r2SCAN+rVV10 run on bare Si(001) slab with the (2×1) reconstruction, band of the twist of SiH2 bonded to C and Si (one mode per cell) at the reacting site after the step Si2H6(g) → Si2H5* + H* (at the two atoms of one dimer (bare Si and bare C)), 2.4 nm² supercell (remark: the product may have lower forms) finished: harmonic wavenumber = 772 1/cm
rev-vdW-DF2 run on amorphous SiO2 with 4.1 OH per nm², band of the symmetric N-C stretch of CH3 bonded to N (mixed with the rock of CH3 bonded to N; one mode per cell) at the reacting site after the step O-H* + O-Hf(C5H5)(NMe2)2* → (O)2Hf(C5H5)(NMe2)* + HNMe2 (earlier: HfCp(NMe2)3 binds at O-H and loses NMe2 as HNMe2), 1.5 nm² cell (remark: such values missed their lab check in r2SCAN+rVV10; one small patch, and a learned potential made the glass; the product may have lower forms) finished: harmonic wavenumber = 904 1/cm